1. Sc2IrAl(1 1 0) surface [P4/mmm], film thickness 7.0 Å: BEEF-vdW density of states N(E) averaged over approximately E_F ± 0.2 eV 0.692 states/eV per atom
2. ScZr2Au6 [C2/m]: SG4 density of states N(E) averaged over approximately E_F ± 0.2 eV 0.415 states/eV per atom
3. AgCuAl3 [I4mm]: DFT-r2SCAN density of states N(E) averaged over approximately E_F ± 0.2 eV 0.321 states/eV per atom
4. Sc5SeS5(1 0 0) surface [C2/m], film thickness 10.9 Å: PET-OMAD-S (machine-learned potential) E_surf 1.57 J/m^2
5. CaZn(1 1 0) surface [Pm-3m], film thickness 20.4 Å: rev-vdW-DF2 density of states N(E) averaged over approximately E_F ± 0.2 eV 0.727 states/eV per atom
6. Sn3PtS8 [P2/m], two-dimensional (2D) nanosheet, 1 ML: r²SCAN+D3(BJ) energy of cleavage 0.30 J/m^2
7. NbRu2Fe [P4/mmm]: SevenNet-l3i5 (machine-learned potential) mean atomic volume 14.5 Å3/atom
8. Tl5BiTe4, (110) film, about 9 Å thick (on the ordered crystal's own axes), with Rb for the outermost Tl: DFT-HSE06 computed E_g^dir 1.464 eV
9. Hf2Zr3C2N3 [R3m], P substituting for C (next to 3 Hf and 3 Zr), 1 in 8: DFT-r2SCAN lattice constant a 3.286 Å, c lattice constant 40.23 Å, doped-site bond distance d_avg, averaged over the 6 nearest neighbours 2.450 Å, relative change in volume per atom 2.045 %
10. Cs2TlMnCl6 [Fm-3m]: DFT-PBEsol lowest optical-branch frequency at the BZ center (negative for an imaginary mode) 29.38 1/cm
11. HfAuAg, (110)-oriented film, with a thickness of about 8 Å: DFT (LDA) density of states N(E) averaged over approximately E_F ± 0.2 eV 0.638 states/eV per atom
12. Zr3TiSeTe7 [P3m1]: r²SCAN+D3(BJ)-ATM density of states N(E) averaged over approximately E_F ± 0.4 eV 0.370 states/eV per atom
13. Sc3RuAg2, (110)-oriented film, slab thickness of about 9 Å, surface indexed in the ordered cell: HSE12 computed band gap 0.00 eV
14. MgInBi [F-43m], (110) surface, 5.0 Å film: SG4 E_surf 0.55 J/m^2
15. NbPd5Si [Cmmm]: HSE12 density of states N(E) averaged over approximately E_F ± 0.4 eV 0.469 states/eV per atom
16. Pd4Ag3Cu [C2/m], Hg substituting for Ag (next to 4 Ag and 8 Pd), 1 in 12: DFT-PBEsol substitutional energy -0.42 eV